Simulation summary

Al adatom, S side, on free-standing monolayer Janus 2H-WSSe | HSE (remark: depends on the cell's size; not checked against measurements) | neutral defect formation energy referenced to fcc Al: 2.35 eV
Se site substituted by CH in free-standing 2D 1T-SnSe2 | HSE (remark: a lower bound, as the guest's own compounds aren't counted; not checked against measurements) | neutral formation energy, Sn-rich, with C from graphite and H from H2 gas: 2.84 eV | neutral formation energy, Se-rich, with C from graphite and H from H2 gas: 3.45 eV
In-site Nb in free-standing InSe single layer | r2SCAN+rVV10 (remark: a lower bound, as the guest's own compounds aren't counted; not checked against measurements) | formation energy at q = 0 under indium-rich conditions with body-centered cubic niobium as the Nb source: 1.69 eV | formation energy at q = 0 under selenium-rich conditions with body-centered cubic niobium as the Nb source: 0.49 eV
Nb_Mo+C_S complex, two substituents on neighbouring sites, in isolated free-standing monolayer 2H-MoS2 | HSE (remark: not checked against measurements) | formation energy when neutral (from bcc Nb, graphite, bcc Mo and α-S): 3.58 eV
Fe on Zr's site in free-standing monolayer 1T-ZrSe2 | rev-vdW-DF2 (remark: depends on the cell's size; a lower bound, as the guest's own compounds aren't counted; not checked against measurements) | formation energy at q = 0 under zirconium-rich conditions with body-centered cubic iron as the Fe source: 4.65 eV | formation energy at q = 0 under selenium-rich conditions with body-centered cubic iron as the Fe source: 0.76 eV
Te on S's site beside a vacancy of S across the layer in free-standing monolayer 2H-WS2 | HSE (remark: a lower bound, as the guest's own compounds aren't counted; not checked against measurements) | formation energy of the neutral defect (W-rich, Te from solid Te): 1.71 eV | formation energy of the neutral defect (S-rich, Te from solid Te): 4.45 eV
freestanding 1T-HfS2 monolayer with one Co adatom | rev-vdW-DF2 (remark: depends on the cell's size; not checked against measurements) | formation energy of the neutral defect relative to hcp Co: 1.18 eV